DFT results

Task: estimate the r²SCAN result for an O vacancy holding one H in amorphous In-Ga-Zn oxide (In:Ga:Zn = 1:4:1) (charge -1, with H bonded to Ga at 1.57 Å, and 2.52 Å from the nearest O) (remark: a learned potential made the glass; this method's wavenumbers just missed their lab check).
Answer: highest harmonic wavenumber of H 1878 1/cm and Bader charge on H -0.43 e